First-principles data

Calculations on CdGa$_{12}$P$_{12}$S (R3, No. 146) with r2SCANh yield a net moment of 0.00 μB per atom.
With r²SCAN, we obtain for Li2SrCaCu2Si2S8 (P1) a net moment of 0.00 μB per atom.
Calculations on TiFe$_3$Si$_2$ (P-3m1, No. 164) with r²SCAN yield a net moment of 0.00 μB per atom.
With r²SCAN, we obtain for Ba2Ca2Zn3As3F5 (P4/nmm) a net moment of 0.00 μB per atom.
With r²SCAN, we obtain for Mo$_{19}$Si$_5$ (Pmmm, No. 47) a net moment of 0.00 μB per atom.
Calculations on GaTeBr (Pnma, No. 62) with HSE06+D3 yield a net moment of 0.00 μB per atom.
Calculations on InGaS2 (R3m) with r2SCAN+rVV10 yield a net moment of 0.00 μB per atom.
With r2SCAN+rVV10, we obtain for ruthenium(II) iodide (P-3m1, No. 164) a net moment of 0.00 μB per atom.